DFT (PBEsol) predicts that Ga₂GeO₅ (space group Cmcm) has a calculated band gap of 2.62 eV.
DD-r2SCANH gives BaSeBr (space group Immm) a calculated band gap of 3.64 eV.
HSE06 hybrid DFT gives CoLaSb (space group I4₁md) (remark: doubtful: it relaxed to a cell whose proportions differ from the given one's by over 8%) a calculated band gap of 0.00 eV.
vdW-DF-cx gives La6CuAuAl6Si4 (space group P-62m) (+4.5% biaxial strain in the (0001) plane) a calculated band gap of 0.00 eV.
HSE06 hybrid DFT predicts that Ni₃TiSiGe (space group P6̄m2) (at 4 GPa) has a calculated band gap of 0.00 eV.
SCAN gives NaHCl₂ (space group Pnnm) (+3% uniaxial strain along [010]) a calculated band gap of 6.18 eV.
r2SCAN meta-GGA gives AgIn2LaBi2 (space group P-3m1) a calculated band gap of 0.00 eV.
HISS gives Ni₂PtAl₅ (space group I4/mmm) a calculated band gap of 0.00 eV.
rev-vdW-DF2 gives Sr2BaNbO6 (space group C2/m) a calculated band gap of 0.00 eV.
DD-RSH-CAM predicts that Kr (space group Fm3̄m) has a calculated band gap of 12.56 eV. Experimentally, Kr (solid) has a band gap of 11.6 eV (direct).
MS2 predicts that VGaO₄ (space group Cmmm) (on the lattice of GaTaO4) has a calculated band gap of 0.72 eV.
HSE06 hybrid DFT gives AlNdSi₂ (space group P3̄m1) (+0.8% biaxial strain in the (0001) plane) a calculated band gap of 0.00 eV.